With PET-OMat-S (machine-learned potential), we obtain for intermetallic CoGaSn (Ima2, no. 46) a volume of 16.5 Å³ per atom.
With GGA-PBEsol, we obtain for CsK3Sc4Te8 (Imm2) a volume of 32.3 Å³ per atom.
With GGA-PBEsol, we obtain for MgScNO (P4/mmm, no. 123) a volume of 10.5 Å³ per atom.
Calculations on ordered In<sub>2</sub>Al<sub>1.5</sub>Ga<sub>0.5</sub>NAs<sub>3</sub> (Cm, no. 8) with r²SCAN yield a volume of 21.7 Å³ per atom.
Calculations on intermetallic NbRuCu (I4mm, no. 107) with GGA-PBEsol yield a volume of 14.3 Å³ per atom.
Calculations on CaMgGa3 (I-4m2) with r2SCAN+D4 yield a volume of 20.4 Å³ per atom.
With GGA-PBEsol, we obtain for HfIrCoIn (F-43m) a volume of 15.8 Å³ per atom.
With r²SCAN, we obtain for Ca2CuSb (I4/mmm) a volume of 25.6 Å³ per atom.